evGW@r2SCAN gives BaPbO3 (Imma) (remark: doubtful) a theoretical bandgap of 0.91 eV.